First-principles data

Compound, Symmetry, System, Method, Remark, Result
Ni3Sb(100), I4/mmm, 7.3 Å thick film, hybrid DFT (HSE06), -, density of states N(E) averaged over approximately EF ± 0.2 eV 0.665 states/eV per atom
PrPd2Si2, I4/mmm, -, PBEsol+SOC, not the ground state, net spin moment 0.40 Bohr magnetons per atom
Zr6HfSc, Amm2, "neutral hafnium-on-scandium antisite, 32-atom host supercell, chemical potentials taken from the elemental phases", DFT (r2SCAN), -, defect formation enthalpy ΔHf 0.10 eV
Zr2Ag3, P4/nmm, -, PET-OMat-S (machine-learned potential), -, mean atomic volume 19.7 Å³/atom
NbVO4(100), P-421m, 9.4 Å thick film, vdW-DF, -, conduction band minimum below the vacuum level 5.11 eV
RuNdAsO, P4/nmm, -, mBEEF, -, mean atomic volume 17.4 Å³/atom
IrTa(001), I41/amd, 10.4 Å thick film, r2SCAN+rVV10, -, surface formation energy 3.26 J m⁻²
PtCu4, I4/m, "(001) surface, 5.5 Å film", hybrid DFT (HSE06), "doubtful: the k-mesh, or the interpolation on it, may be too coarse", electron work function 4.76 eV
Sr2Cu, I4/mcm, "(101) surface, 10.3 Å film", rev-vdW-DF2, -, density of states N(E) averaged over approximately EF ± 0.2 eV 0.806 states/eV per atom
Ni2PdP(001), Cmcm, 6.5 Å thick film, hybrid DFT (HSE06), doubtful: it includes the strain energy of another functional's geometry, surface formation energy 1.86 J m⁻²
AlGa7Te3Se5, P3m1, "chlorine on the selenium site (site 4 of 5), 20% Cl substitution", r2SCAN+D3(BJ), -, lattice parameter a 3.890 Å; c lattice constant 32.59 Å; change in cell volume per atom -1.050 %
Sr2SiO4(001), Fddd, 6.4 Å thick film, DFT-PBEsol, -, E_vac − E_VBM 5.83 eV